DFT results

Compound	Symmetry	System	Method	Remark	Result
MnHg3Se4	P-43m	+0.5% biaxial strain in the (111) plane	PBEsol	-	density of states within about 0.2 eV of the Fermi level 0.063 states/eV per atom; spin polarisation near the Fermi level 63.34 %; largest spin moment on one atom 4.146 μB; magnetocrystalline anisotropy (positive for an easy axis) 0.000 meV/atom; magnetocrystalline anisotropy per volume (positive for an easy axis) -0.002 MJ/m³; energy relative to the unstrained cell 0.308 meV/atom
TiNi₄Au	F4̄3m	-	r2SCAN	-	density of states within about 0.2 eV of the Fermi level 0.617 states/eV per atom
Zr₃Ti₃GaBi₂	P6̄2m	+2.4% biaxial (0001) strain at constant perpendicular cell length	LAK	-	density of states within about 0.2 eV of the Fermi level 0.288 states/eV per atom
FePSe₄	C2/m	-	rev-vdW-DF2	-	density of states within about 0.2 eV of the Fermi level 0.454 states/eV per atom; spin polarisation near the Fermi level -62.98 %; largest spin moment on one atom 0.946 μB
SnCd2S2Se	I4mm	-0.75% biaxial strain in the (110) plane	SCAN+rVV10	-	density of states within about 0.2 eV of the Fermi level 0.114 states/eV per atom
PuGa₂	P6/mmm	(112̄0) plane strained biaxially by +2.25%	PBEsol+SOC	-	density of states within about 0.2 eV of the Fermi level 1.999 states/eV per atom; largest spin moment on one atom 4.745 μB; largest orbital moment on one atom, in size 2.340 μB
Ta2CrCu	P4/mmm	-	optB86b-vdW	-	density of states within about 0.2 eV of the Fermi level 0.917 states/eV per atom; mean Fermi velocity 2.908 10⁵ m/s
In₃As₂Sb	P3̄m1	-	PBEsol	-	density of states within about 0.2 eV of the Fermi level 0.478 states/eV per atom
barium rhodate	P6₃/mmc	-	PBEsol	-	density of states within about 0.2 eV of the Fermi level 0.555 states/eV per atom
Co7Rh	Imm2	-	PBEsol	doubtful: the average over energy may be far from the value at the Fermi level itself, and can even change the other way	density of states within about 0.2 eV of the Fermi level 0.970 states/eV per atom
ZrNb₂WC₄	R3m	-	HSE06	-	density of states within about 0.2 eV of the Fermi level 0.251 states/eV per atom
SiPd2	I4/mmm	+3.38% shear strain between [100] and [001]	SCAN	-	density of states within about 0.2 eV of the Fermi level 0.334 states/eV per atom
Pt₃Si	C2/m	(100) plane strained biaxially by -1%	TM	-	density of states within about 0.2 eV of the Fermi level 0.217 states/eV per atom
orthorhombic nickel germanide	Pnma	-0.5% uniaxial strain parallel to [001]	PBEsol	-	density of states within about 0.2 eV of the Fermi level 0.270 states/eV per atom; energy relative to the unstrained cell 0.160 meV/atom; uniaxial stress, positive in tension -0.685 GPa
CaRhCoP₂	I4̄m2	(100) plane strained biaxially by +0.75%	BLYP	-	density of states within about 0.2 eV of the Fermi level 0.632 states/eV per atom; spin polarisation near the Fermi level 15.34 %; largest spin moment on one atom 0.459 μB
TiNi2Al	Fm-3m	+1.6% biaxial strain in the (001) plane	r2SCAN	-	density of states within about 0.2 eV of the Fermi level 0.820 states/eV per atom; mean Fermi velocity 3.023 10⁵ m/s; energy relative to the unstrained cell 4.214 meV/atom; mean in-plane stress, positive in tension 3.336 GPa
BaSrRh₂O₆	P3m1	-	rev-vdW-DF2	-	density of states within about 0.2 eV of the Fermi level 0.579 states/eV per atom
Zr₂AuAl₃	R3̄m	-	WC	-	density of states within about 0.2 eV of the Fermi level 0.726 states/eV per atom
LaMnP2	R-3m	-	r2SCAN	-	density of states within about 0.2 eV of the Fermi level 0.618 states/eV per atom; mean Fermi velocity 4.616 10⁵ m/s; spin polarisation near the Fermi level 59.76 %; largest spin moment on one atom 3.782 μB
HfSc₂Pt₂Ag₃	Amm2	pressurized to 5 GPa	HSE06	-	density of states within about 0.2 eV of the Fermi level 0.410 states/eV per atom
Sc₆In₂N	Fm3̄m	(111) plane strained biaxially by -1.5%	rSCAN	-	density of states within about 0.2 eV of the Fermi level 0.964 states/eV per atom
Ti3Si5Ge	C2	-2.25% uniaxial strain along [100], other dimensions held	HSE06	-	density of states within about 0.2 eV of the Fermi level 0.318 states/eV per atom; energy relative to the unstrained cell 8.006 meV/atom; uniaxial stress, positive in tension -8.220 GPa
RuCoAl2	P4/mmm	-	HLE17	-	density of states within about 0.2 eV of the Fermi level 0.367 states/eV per atom; mean Fermi velocity 5.937 10⁵ m/s
WHfS₂Se₂	P3m1	-	LDA	-	density of states within about 0.2 eV of the Fermi level 0.282 states/eV per atom